When UB3C3 (space group Pm-3n) is calculated with GGA-PBEsol, the PBEsol band gap excluding f states (at the Hubbard-I valence) is 0.0 eV. We ran GGA-PBEsol on UIrPtAlSi (space group P4/nmm) and found that its PBEsol band gap excluding f states (at the Hubbard-I valence) is 0.0 eV. We ran GGA-PBEsol on tetragonal EuSe2 (space group No. 140) and found that its PBEsol band gap excluding f states (at the Hubbard-I valence) is 0.4 eV.